Calculated properties

| Formula | Space group | System | Functional | Calculated bandgap [eV] |
|---|---|---|---|---|
| In3AlPAs3 | R3m | +1.5% uniaxial strain along [1-100] | MVS | 1.67 |